Calculated properties

Calculations on a C atom (bonded to 3 H and Si; one of 2 alike) of intact adsorbed SiMe2(NMe2)2 on (0001)-oriented wurtzite-phase ZnO, surface-hydroxylated to 5.6 bridging OH groups/nm² (surface coverage 0.92 nm⁻²) with r2SCAN on r2SCAN+rVV10 geometries (remark: the slab has an unscreened polarization field; a bond of the surface opens) yield an atoms-in-molecules (AIM) charge on C in the ground state of -0.57 e, a final-state partial charge on C from Bader analysis, including the charge of the core hole of -1.31 e, an extra electrons in the adsorbate's Bader volumes with the core hole relative to the ground state (overestimate of charge transfer) of 0.16 and a highest minus lowest initial-state C 1s core-level shift (CLS) among like atoms of 0.30 eV.
Calculations on a C atom (bonded to F and 2 C, and to Ga of the surface; one of 2 alike) of intact adsorbed hexafluorobutadiene on clean (101̄0) surface of GaN (surface coverage 1.01 nm⁻²) with HSE06 ΔSCF on r2SCAN+rVV10 geometries (remark: its lab check passed, but had no case like this) yield a binding energy E_b of the carbon 1s level with respect to the vacuum level of the surface without adsorbates (calibrated to one measured line) of 290.96 eV.
With r2SCAN+rVV10, we obtain for rock-salt MgO with 12 Be for Mg in 16 formula units (lowest arrangement found, stress-free, space group C2/m) (remark: not checked against measurements; the rock-salt cell is probably only metastable; the structure is a saddle, not a minimum) an effective number of neighbours coordinating magnesium of 5.8, a maximum Mg displacement from the ideal position of 0.12 Å and a maximum O displacement from the ideal position of 0.28 Å.
With harmonic transition-state theory on rev-vdW-DF2, we obtain for Al(C₂H₅)₃* → Al(C₂H₅)₂* + C₂H₅* over RhAl(110) terminated by Al and Rh, C₂H₅ precoverage 4.0 nm⁻² (slab cell with a surface area of 1.01 nm²) (remark: this method missed its lab check on clean surfaces' barriers; the barrier may be too high, as the path starts above the reactants' lowest state; the layer rearranges into a higher form than its reference, and a lower one may exist; the saddle is mainly another motion than the bond's breaking; may be too fast, as any rise to the separated fragments isn't counted) a log10 of the reactive sticking probability at 300 °C, assuming no blocking by the layer of -5.1.
Calculations on a shorted capacitor of polar (Pca21) Hf0.5Zr0.5O2 (001) between W(110) electrodes (8 cation planes thick, ordered alloy, at +2% biaxial strain, bcc W strained to fit the film, abrupt single-domain model, polarization counted from cubic fluorite) with LDA on r2SCAN+rVV10 geometries (remark: the same calculation in HSE06 missed its lab check) yield a Schottky barrier for electrons Φ_Bn (P toward the contact) of 1.72 eV.
Calculations on a complex of a vacant Al site and C incorporated on the Al sublattice (Vac_Al–C_Al) in alpha-alumina (charge +2, C1 but nearly C3 symmetry, atom: the defect's C, with 3 O as neighbours) with r2SCAN (remark: the ground state's spin is unsure; a nearby empty level may soften the modes too much) yield a largest eigenvalue of the on-site force-constant matrix (all other atoms held fixed) of 73.0 eV/Å², an on-site IFC (intermediate axis, other atoms fixed) of 72.1 eV/Å² and a minimum principal value of the onsite force-constant tensor Φ_ii (all other atoms clamped) of 22.5 eV/Å².
With DD-r2SCAN + one-dimensional multiphonon theory with HSE06 coupling, we obtain for a complex of a vacant As site and O incorporated on the As sublattice (Vac_As–O_As) in zincblende gallium arsenide in F4̄3m, No. 216 (N↑ − N↓ equivalent to 1 μB at q = -1 and 0 μB at q = -2, higher-lying local minimum at q = -1) (remark: one charge is never the lowest (negative U); the same atoms are lower as another defect; one vibration describes it poorly; such values missed their lab check badly, and real capture can be far faster) a direct multiphonon electron capture cross-section at 300 K, charge state -1 of 7.6e-17 cm².
Calculations on GaN (wurtzite), Sr content 25% and Hf content 25% of cation sites (zero stress, one Ga₂₄Sr₁₂Hf₁₂N₄₈ SQS supercell, coherent switching path through the planar layered-hexagonal structure) with PBEsol (remark: not checked against measurements) yield a switching barrier E_b of 173.5 meV per formula unit, an energy offset of the reversed-polarization state from the starting state, without dopant migration of -6.5 meV per formula unit and a P_s along c (ΔP/2) of 100.2 μC cm⁻².
Calculations on the gas-phase addition reaction of OsO₄ with CH₃OH giving OsO₃(CH₃O)(OH) with PBE0-D3(BJ)//ωB97X-D3(BJ) (remark: not checked against measurements) yield a Δ_rH(298 K) of 57.7 kJ mol⁻¹.
With r2SCAN, we obtain for a Zn atom (bonded to 4 O; to 5 O without the defect; 3.81 Å from the defect) at interstitial H (charge +1; as a hydroxyl; nearest metals Zn at 2.2 Å, In at 2.6 Å, In at 2.7 Å, In at 2.7 Å and In at 2.9 Å) in amorphous indium-zinc oxide (1:1 In:Zn) (remark: such values missed their lab check; a learned potential made the glass) a ⁶⁷Zn NQCC (C_Q) of 19.1 MHz and an asymmetry parameter η of the electric field gradient tensor of 0.89.
With harmonic transition-state theory on r2SCAN+rVV10//rev-vdW-DF2, we obtain for SiH₄* + Cl* ⟶ SiH₃* + HCl* over the Si-terminated tetragonal-phase MoSi₂(112) slab precovered with 4.8 Cl atoms per nm² (slab cell with a surface area of 1.24 nm²) (remark: the same calculation in rev-vdW-DF2 missed its lab check on clean surfaces' barriers; the surface itself rearranges; the layer rearranges into a higher form than its reference, and a lower one may exist) a log10 of the forward rate constant in site⁻¹ s⁻¹ at 200 °C and unit coverages of -3.0, a log10 of the forward rate constant in site⁻¹ s⁻¹ at 300 °C and unit coverages of -0.3, a log10 of the forward rate constant in site⁻¹ s⁻¹ at 400 °C and unit coverages of 1.5 and a log10(k_rev/s⁻¹) at 300 °C, per site at unit coverages of 5.0.
With r2SCAN on r2SCAN+rVV10 geometries, we obtain for a Cl atom (in Cl3Nb; bonded to Nb; accepting an H bond from O; Cl-Nb 2.37 Å) of the adsorbed product of the step O-H* + O-NbCl4* → (O)2NbCl3* + HCl (earlier: NbCl5 binds at O-H and loses Cl as HCl) on amorphous SiO₂ surface with OH at an areal density of 4.1 nm⁻² (surface coverage 0.69 nm⁻²) (remark: one small patch, and a learned potential made the glass; the surface is metastable, as it has a lower form; the product may have lower forms) an atoms-in-molecules (AIM) charge on Cl in the ground state of -0.58 e, a final-state partial charge on Cl from Bader analysis, including the charge of the core hole of 0.08 e and an extra electrons in the adsorbate's Bader volumes with the core hole relative to the ground state (overestimate of charge transfer) of 0.24.